Calculated properties

When orthorhombic RhGe (100) [Pnma, orthorhombic] (11.3 Å thick film) is calculated with DFT-PBE, the mean density of states in a window of roughly ±0.2 eV centred on EF is 0.592 states/eV per atom.
We ran r²SCAN+rVV10 on monoclinic PdZrWS₆ [Cm, monoclinic] and found that its mean density of states in a window of roughly ±0.2 eV centred on EF is 0.180 states/eV per atom.
We ran r²SCAN+rVV10 on orthorhombic W₃Ag (010) [Cmmm, orthorhombic] (4.4 Å thick film) and found that its mean density of states in a window of roughly ±0.2 eV centred on EF is 0.997 states/eV per atom.
We ran DFT (LDA) on Ge5Si2C3 [R3m] and found that its mean density of states in a window of roughly ±0.2 eV centred on EF is 0.177 states/eV per atom.
We ran DFT-PBE on BaCu [P63/mmc] and found that its mean density of states in a window of roughly ±0.2 eV centred on EF is 0.659 states/eV per atom.
When an isolated sheet of monoclinic WVS₄ [C2/m, monoclinic] (2-layer) is calculated with PBE+D3(BJ), the mean density of states in a window of roughly ±0.2 eV centred on EF is 0.499 states/eV per atom.
We ran DFT-PBEsol on orthorhombic Cu₂HgZn [Pmmm, orthorhombic] and found that its mean density of states in a window of roughly ±0.2 eV centred on EF is 0.244 states/eV per atom and its mean Fermi velocity ⟨vF⟩ is 11.78 10⁵ m/s.
When cubic TiH₂ (110) (7.7 Å thick film) is calculated with DFT-PBEsol, the mean density of states in a window of roughly ±0.2 eV centred on EF is 0.485 states/eV per atom.